Computed values

Sb$_2$TaVO$_8$ (Cm) by HSEsol (remark: doubtful: it includes the strain energy of another functional's geometry) => energy of mixing ΔE$_{mix}$ (reference states: SbVO$_4$ and SbTaO$_4$, both in space group Cmc21) 14.76 meV per atom